According to transition-state theory on rev-vdW-DF2//r²SCAN+rVV10 (no better than guessing on published processes), the initial uptake of bis(ethylcyclopentadienyl)ruthenium after the inhibitor 1-hexyne (100 Pa; a layer with a one-molecule gap in each cell wherever it stays) on bare Cu(111) versus methylated amorphous SiO2 (a model of SiOCH), with 2.8 Si-CH3 and 1.4 OH per nm² (precursor at 10 Pa) (remark: this method missed its lab check on sticking probabilities; first steps on ideal surfaces, not a film's selectivity; one patch of a glass that a learned potential made; the slab may have a lower form; this approach missed its lab check on selectivity; uptake on Cu(111) is rough; uptake on SiOCH may be too high) has a log10 of the uptake rate ratio of Cu(111) to SiOCH at 250 °C of -5.4 and a log10 of the uptake rate ratio of Cu(111) to SiOCH at 350 °C of -5.1.